Calculated properties

compound  space group  case  functional  result
mercury phosphide HgP2  R3m, No. 160  (0001) surface plane, top layer P, then P and Hg, from the bulk band edges  r2SCAN+rVV10  ionization energy 5.16 eV
skutterudite Rh2Ge3Se3 (11-20)  -  top layer Ge, then Ge2Se2, from the bulk band edges  r2SCAN meta-GGA  electron affinity 3.97 eV